First-principles data

crystal & symmetry & case & method & change of the net moment by a vacancy [μB] \\
\hline
SScSe & #14 & neutral scandium monovacancy (V$_{\mathrm{Sc}}$) & r²SCAN & 0.00 \\
AsIrSe & #4 & neutral arsenic monovacancy (V$_{\mathrm{As}}$) & r2SCAN+rVV10 & 1 \\
Cu$_3$KS$_4$W & #3 & neutral copper monovacancy (V$_{\mathrm{Cu}}$) & r²SCAN & 0.17 \\
AlInSb$_2$ & #115 & neutral aluminum monovacancy (V$_{\mathrm{Al}}$) & r2SCAN+rVV10 & 0.00 \\
AlNiPd$_4$ & #65 & neutral nickel monovacancy (V$_{\mathrm{Ni}}$) & r²SCAN & 1.33 \\
thallium bismuth disulfide & #166 & neutral bismuth monovacancy (V$_{\mathrm{Bi}}$) & r²SCAN & 0.00 \\
molybdenum sulfoselenide & #156 & neutral molybdenum monovacancy (V$_{\mathrm{Mo}}$) & r2SCAN+rVV10 & 0.55 \\
CaPbTe$_2$ & #141 & neutral tellurium monovacancy (V$_{\mathrm{Te}}$) & r2SCAN+rVV10 & 0.00 \\
tetragonal trilead tetraoxide & - & neutral lead monovacancy (V$_{\mathrm{Pb}}$) & r²SCAN & 0.00 \\
ScZr7Ni4Pd4Sn8 & Imm2 & neutral Sn vacancy & r²SCAN & 0.00 \\
N$_{24}$OTeW$_6$Zn$_{20}$ & #143 & neutral zinc monovacancy (V$_{\mathrm{Zn}}$) & r²SCAN & 0.00 \\
O$_6$TiY$_3$ & #206 & neutral titanium monovacancy (V$_{\mathrm{Ti}}$) & r2SCAN+U & -4 \\